Calculated properties

We ran GFN1-xTB (tight binding) on Si2CN4 [Aea2] (remark: doubtful) and found that its m_h* (harmonic average over directions) is 2.675 m₀.
We ran rev-vdW-DF2 on Hf4SnS6Se4 [P3m1] (at 0.5 GPa) and found that its m_h* (harmonic average over directions) is 0.318 m₀.
When thallous fluoride (TlF) [Fm-3m] is calculated with PBEsol, the m_h* (harmonic average over directions) is 0.436 m₀.
When monoclinic zinc tungsten oxide (-1% biaxial strain in the (010) plane) is calculated with GAM (remark: doubtful), the m_h* (harmonic average over directions) is 1.500 m₀.
We ran WC on zinc molybdenum oxide (ZnMoO4) [Cmcm] (remark: doubtful) and found that its m_h* (harmonic average over directions) is 1.532 m₀.
We ran r2SCAN+D4 on C2H6Zn [P21/c] (at 2 GPa) (remark: doubtful) and found that its m_h* (harmonic average over directions) is 1.795 m₀.
We ran LAK on Ga2AlPSe3 [Cm] (on the lattice of Ga2AlAsSe3) and found that its m_h* (harmonic average over directions) is 0.955 m₀.
We ran PBEsol on Sc2In3BN6 [P3m1] (remark: doubtful) and found that its m_h* (harmonic average over directions) is 1.306 m₀.
We ran PBEsol on Cs3RhF6 [C2/m] (remark: doubtful) and found that its m_h* (harmonic average over directions) is 9.290 m₀.
When BeHgCdS3 [Imm2] is calculated with r²SCAN, the m_h* (harmonic average over directions) is 0.362 m₀ and the median optical excitation energy is 5.982 eV.
When Cd4Pb3S6Se [R3m] (on the lattice of Cd4Hg3S6Se) is calculated with PBEsol, the m_h* (harmonic average over directions) is 1.197 m₀.
When Rb2MoOCl5 [I4mm] (on the lattice of K2MoOCl5) is calculated with PBEsol, the m_h* (harmonic average over directions) is 2.071 m₀ and the largest local magnetic moment (spin contribution) is 0.806 Bohr magnetons.
When C16H11ClO [P1] is calculated with TM, the m_h* (harmonic average over directions) is 2.713 m₀.
When ilmenite-type calcium metastannate (+2.25% shear strain between [0001] and [1-100]) is calculated with PBEsol (remark: doubtful), the m_h* (harmonic average over directions) is 2.105 m₀.
We ran GLLB-SC on c-trihafnium tetranitride (-1.2% uniaxial strain along [111]) and found that its m_h* (harmonic average over directions) is 0.504 m₀.
We ran r²SCAN on LaIrH6 [R-3m] and found that its m_h* (harmonic average over directions) is 0.468 m₀, its Hill shear modulus is 46.18 GPa, its Hill-averaged Young's modulus is 114.6 GPa, its elastic stiffness coefficient c11 is 150.4 GPa, its elastic stiffness coefficient c12 is 40.55 GPa and its elastic stiffness coefficient c13 is 40.60 GPa.